- Sn₂CaBaO₆ (R32, no. 155): rigid-ion Morse (force field) (remark: without LO-TO splitting) top zone-centre optical mode 848 cm^-1
- Ti2SiGeO8 (I-4m2): ωB97X computed energy band gap 9.5 eV
- InGaSTe (R3m): r²SCAN+D3(BJ) formation energy per atom -0.6 eV atom⁻¹
- C4H10Se (P21), at 1 GPa: r²SCAN+D3(BJ) CBM effective mass 1.07 mₑ
- Co₂Mg (Fd3̄m, no. 227): LAK magnetic moment 1.1 μB/atom
- CoZn13 (C2/m): HSEsol computed energy band gap 0.0 eV
- CuAuSb (F4̄3m, no. 216): HSE average DOS within approximately ±0.2 eV of the Fermi level 0.279 states/eV per atom, average Fermi velocity 11.73 10⁵ m/s
- ScBiCl₆ (R3̄, no. 148): r²SCAN single-crystal elastic constant C13 18.62 GPa, single-crystal elastic constant C33 48.22 GPa, single-crystal elastic constant C44 23.62 GPa, ν_VRH 0.225, polycrystalline P-wave velocity 3.574 km s⁻¹, polycrystalline transverse sound velocity 2.129 km s⁻¹